Within PBEsol, LaNiSb (F-43m) is found to have an elastic stiffness c44 of 25.43 GPa, a νH of 0.299, a longitudinal wave speed cL in a polycrystal of 4.341 km/s, a transverse wave speed cT in a polycrystalline solid of 2.326 km/s and a ΘD (elastic) of 271.4 K.
Within PBEsol, tetragonal Ta₃Au₂ (I4/mmm) is found to have a frequency of the lowest Γ-point optical mode (negative values denote imaginary frequencies) of 95.44 cm^-1.
Within PBEsol, hexagonal TiIrGe (P-6m2) is found to have a ρ × λ (directional average) of 9.652 10⁻¹⁶ Ω m², a basal-plane resistivity scaling figure of merit (ρ0λ) of 14.03 10⁻¹⁶ Ω m², a ρ × λ parallel to the c axis of 5.943 10⁻¹⁶ Ω m², a νH of 0.324, a longitudinal wave speed cL in a polycrystal of 5.258 km/s and a transverse wave speed cT in a polycrystalline solid of 2.681 km/s.
Within HSE06, monoclinic HfPt₂Se₅Te (Cm) is found to have a calculated lowest direct band-gap energy E_dir of 1.308 eV.
Within LDA, AgAlSiSe4 (I-4) is found to have a formation energy per atom of -0.51 eV atom⁻¹.
Within WC, tetragonal Cs₂TiBr₄Cl₂ (I4/mmm) is found to have a calculated E_gap of 1.42 eV.
MgHfIrAl (F-43m) was studied in PET-OMAD-S+D3(BJ) (machine-learned potential), where its volume per atom equals 15.7 Å³ per atom.
trigonal ordered In₀.₂₅Al₀.₇₅N (P3m1) (+0.8% biaxial strain in the (0001) plane) was studied in PBEsol, where its calculated E_gap equals 1.45 eV.